At the MACE-MPA-0 (machine-learned potential) level, TiZrSr2O6 in Fm-3m, No. 225 shows an atomic volume of 13.5 Å3/atom. At the GGA-PBEsol level, WNbO4 in Cmmm, No. 65 shows an atomic volume of 11.3 Å3/atom. According to GGA-PBE, Ga2W3Hf3 in R32, No. 155 (+1.5% biaxial strain in (0001), no Poisson relaxation) has a ⟨dNN⟩ of 2.705 Å, a shortest bond length from Ga to its first coordination sphere of 2.884 Å and a longest Ga–X distance (X = first-shell neighbor) of 3.057 Å. At the GGA-PBEsol level, Ga3N2Sb in P3m1 shows a formation energy of -0.26 eV atom⁻¹.